Calculated properties

As substituting for Si at the metastable form of the coincidence interface of C54 TiSi2(001) with N-terminated wurtzite AlN(000-1), 1 solute atom/0.79 nm², supercell matching 4:9 surface cells, rotation θ = 0.1°, ε(AlN) = 2.5%, 1.9%, with a < b < c
functional: RPBE
remark: not checked against measurements; an idealized interface, with no sites tried inside the AlN; the clean interface may be only metastable
min E_seg vs. substitutional solute in bulk TiSi2 (E_seg < 0: segregation favored): -0.16 eV

a-InGaO (In:Ga = 2:1), Ga atom (bonded to 4 O; 3.99 Å from the defect) at an O vacancy (charge 0; the missing O was bonded to 1 In and 2 Ga; nearest metals Ga at 1.5 Å, In at 2.1 Å, Ga at 2.1 Å, In at 3.0 Å and In at 3.5 Å)
functional: r²SCAN
remark: not checked against measurements; a learned potential made the glass; with the core hole its sign may differ
initial-state gallium 1s core-electron binding energy minus its mean value in the film without defects: 0.45 eV
ΔE_B(Ga 1s, initial state) with respect to the same site in the defect-free cell: 0.01 eV

HfAl (#63), N interstitial defect next to a Hf vacancy
functional: r²SCAN + defect scattering theory
remark: not checked against measurements; only metastable, as the same atoms are lower as a pair
Δρ_0,avg/c in the dilute limit: 49.7 μΩ cm per at.%
a-axis residual resistivity per atomic percent in the dilute limit: 21.5 μΩ cm per at.%
dilute-limit defect resistivity per at.% for current along b: 73.5 μΩ cm per at.%
out-of-plane (c-axis) residual resistivity per at.%, dilute limit: 54.2 μΩ cm per at.%

an As vacancy near the interface of pseudomorphic Al0.25Ga0.75As on GaAs(001), 0.7 Å into the GaAs from interface 1, at a site bonded to 4 Ga
functional: HSE
remark: one site in one model; one charge is only metastable; this method missed its lab check
thermodynamic charge transition level ε(+3/+1) referenced to the GaAs valence band maximum: -0.08 eV
E_CBM(GaAs) − ε(+3/+1): 1.33 eV
thermodynamic charge transition level ε(+3/+1) referenced to the Al0.25Ga0.75As valence band maximum: 0.06 eV
E_CBM(Al0.25Ga0.75As) − ε(+3/+1): 1.51 eV
thermodynamic charge transition level ε(+2/+1) referenced to the GaAs valence band maximum: -0.24 eV
E_CBM(GaAs) − ε(+2/+1): 1.49 eV

aqueous conversion of [Cr(SO4)(OH)(H2O)4] (octahedral, quartet, ligand bound by 1 sulfuryl O) to [Cr(SO4)(OH)(H2O)3] (octahedral, quartet, ligand bound by 2 sulfuryl O), balanced by liquid water; ligand, in any protonation state: sulfate
functional: ωB97M-V/SMD//B3LYP-D4 with no outer waters
remark: not checked against measurements
standard Gibbs free energy change at 25 °C: 10.0 kJ/mol

theta-Al2O3 (C2/m), F on O's site next to F on O's site, in its lowest form at each charge
functional: HSE
remark: not checked against measurements
P_min (q = 0), lowest principal value of the elastic dipole tensor P_ij (P > 0 for expansion): 3.6 eV
P_2 (q = 0), elastic dipole tensor eigenvalue with P_1 ≤ P_2 ≤ P_3 (positive for expansion): 8.8 eV
elastic dipole tensor, max. principal value (q = 0, > 0 for expansion): 11.2 eV

gaseous YCp2(SiH3), name: bis(cyclopentadienyl)(silyl)yttrium
functional: binary-encounter-Bethe (BEB) theory on G0W0 levels//ωB97X-D3(BJ)
remark: not checked against measurements
total electron ionization cross section at 8 eV: 0.0891 Å²
total electron ionization cross section at 10 eV: 1.44 Å²
total electron ionization cross section at 12 eV: 3.81 Å²
total electron ionization cross section at 15 eV: 8.15 Å²
total electron ionization cross section at 20 eV: 15.6 Å²
total electron ionization cross section at 30 eV: 25.7 Å²

AuAl2 (#225), freestanding [100]-oriented nanowire, 0.96 nm in diameter,, 24 atoms per unit cell, composition Al16Au8, T = 300 K, transport along the wire axis
functional: PBEsol on rescaled r²SCAN geometries
remark: not checked against measurements
ballistic quantum conductance at ΔE_F = -0.2 eV: 6.26 G₀
ballistic quantum conductance at ΔE_F = -0.1 eV: 4.74 G₀
ballistic quantum conductance at ΔE_F = +0.1 eV: 4.26 G₀
ballistic quantum conductance at ΔE_F = +0.2 eV: 3.21 G₀